When TlAgBiCl6 (C2, no. 5) is calculated with r2SCAN+rVV10, the electron effective mass along a direction 4° from [101] is 3.1 mₑ, the m_e*[010] is 4.7 mₑ and the electron effective mass along a direction 8° from [10−1] is 15 mₑ. When Li4VTe3O12 (P2) is calculated with DFT (r2SCAN), the n(V 3d) per atom summed over filled states is 2.9, the band center ε_3d − E_VBM of occupied V states is -3.56 eV, the n(Te 5s) per atom summed over filled states is 1.0, the band center ε_5s − E_VBM of occupied Te states is -10.25 eV, the n(Te 5p) per atom summed over filled states is 1.4 and the band center ε_5p − E_VBM of occupied Te states is -6.54 eV. We ran r2SCAN+rVV10 on Rb2Nd2US6 (C2/m) and found that its energy separation to the next valence band of the same spin is 0.05 eV. We ran r2SCAN+rVV10 on Ge4SiSe6 (Cc, no. 9) and found that its average partial charge on germanium by Bader partitioning is 0.72 e, its average partial charge on silicon by Bader partitioning is 2.23 e and its average partial charge on selenium by Bader partitioning is -0.85 e. We ran DFT (r2SCAN) on K2CuF4 (I4/mmm, no. 139) and found that its single-crystal elastic constant C11 is 66.7 GPa, its single-crystal elastic constant C12 is 30.9 GPa, its single-crystal elastic constant C13 is 34.2 GPa, its single-crystal elastic constant C33 is 96.8 GPa, its single-crystal elastic constant C44 is 15.3 GPa and its single-crystal elastic constant C66 is 20.4 GPa. When La3SbAs2 (Immm, no. 71) is calculated with r2SCAN+rVV10, the Bader volume averaged over La sites is 23.5 Å³, the Bader volume averaged over Sb sites is 42.6 Å³ and the Bader volume averaged over As sites is 37.0 Å³. We ran DFT (r2SCAN) on NaAg2AlF8 (C2/m) and found that its average volume per atom is 13 Å^3/atom. We ran DFT (r2SCAN) on CaCu5Ga2 (Immm, no. 71) and found that its interband ε_2 at 3 eV is 6.1 and its interband ε_2 at 5 eV is 6.2. When VNi6 (R-3m, no. 166) is calculated with DFT (r2SCAN), the C_abs/V of a small sphere in water (400–700 nm) is 12 μm²/μm³ and the C_abs/V of a small sphere in water (700–1350 nm) is 2.5 μm²/μm³. We ran DFT (r2SCAN) on HfRhGe (Pnma) and found that its EFG tensor eigenvalue V_zz for Ge is -0.76 ×10²¹ V/m², its germanium electric field gradient (EFG) asymmetry parameter is 0.91, its Ge quadrupolar coupling constant C_Q (absolute value) is 3.59 MHz and its highest-frequency Ge NQR line is 0.557 MHz. When CrNi5Pt6 (Immm) is calculated with DFT (r2SCAN), the formation enthalpy is -0.2 eV per atom. We ran DFT (r2SCAN) on CsRaSiO3(OH) (P21) and found that its minimum H–O interatomic distance is 0.99 Å, its minimum Si–O interatomic distance is 1.62 Å, its minimum Ra–O interatomic distance is 2.69 Å and its minimum Cs–O interatomic distance is 2.94 Å. We ran r2SCAN+rVV10 on AuSnAs (C2, no. 5) and found that its single-crystal elastic constant C46 is -11.2 GPa. We ran r2SCAN+rVV10 on Ba2Rh3PdBi4 (P-4m2, no. 115) and found that its worst-axis ρ_0λ is 43.3 ×10⁻¹⁶ Ω m². When K3Sm(BO3)2 (Pnma, no. 62) is calculated with DFT (r2SCAN), the n(O 2p) per atom summed over filled states is 5.0 and the band center ε_2p − E_VBM of occupied O states is -2.49 eV. When TaNb2Ir3 (P4/mmm, no. 123) is calculated with DFT (r2SCAN), the CIELAB lightness L* is 79, the CIELAB a* is -3, the colour coordinate b* is -5 and the C* is 5.